Computed values

Within r2SCAN+rVV10, SrLaInS₄ (Pnma, No. 62) is found to have a calculated bandgap energy of 2.15 eV.
Sr₂BeSb₂ (Pnma, No. 62) was studied in r2SCAN+rVV10, where its magnetization M equals 0.00 μB/atom.
Within r2SCAN+rVV10, InGaTiO₅ (Pnma, No. 62) (remark: no self-trapped carrier was found) is found to have a stabilization energy due to electron self-trapping of 0.00 eV.
Within HSE06, SrMgPF (P4/nmm) is found to have a magnetization M of 0.00 μB/atom.
Within r2SCAN+rVV10, Ag2HgSnTe3S (Cm) is found to have a formation energy of -0.17 eV per atom.
Nb₆AlPb (Pmma, No. 51) was studied in r²SCAN, where its formation energy equals 0.02 eV per atom.
Within band alignment (HSE06, as a correction to r2SCAN+rVV10), the (001) surface plane of triclinic NbS₃ (against: TiO2) is found to have a HSE06 electron injection barrier from rutile TiO₂ at the most stable facet of 0.68 eV, a HSE06 valence band offset E_v(rutile TiO₂) − E_v(material) of -2.97 eV and a min(CBO, VBO) with respect to rutile TiO₂ (HSE06) of -2.97 eV.
Ba₇PbO₈ (R3m, No. 160) was studied in r²SCAN, where its calculated bandgap energy equals 2.46 eV.
Cd₇(BO₃)₄ (P2₁/c, No. 14) was studied in G0W0 with spin-orbit coupling, where its calculated bandgap energy equals 2.83 eV.
The (10-10) surface plane of YZr₃N₄ (P6₃mc, No. 186) was studied in r²SCAN, where its E_vac − E_F equals 2.31 eV.
V₂W₂O₁₁ (C2/m, No. 12) was studied in r2SCAN+U+rVV10, where its formation energy equals -2.20 eV per atom.
RbNaLi₆Si₈O₂₀ (P1, No. 1) was studied in r2SCAN+rVV10, where its bulk modulus equals 48 GPa.